We ran B3LYP on rhombohedral lanthanum silver oxide (LaAgO2) in R-3m and found that its average volume per atom is 20 Å^3/atom.
When tetragonal Ti2Ta3Mo4 intermetallic in I4/mmm is calculated with r2SCAN, the net magnetic moment μ is 0.0 μ_B/atom.
When 12R-FeLiRb2F6 is calculated with r2SCAN+U, the incompressibility is 46 GPa.
When rhombohedral Co16GeO48C15 in R32 is calculated with r2SCAN+U, the G-modulus is 59 GPa and the Young's modulus is 154 GPa.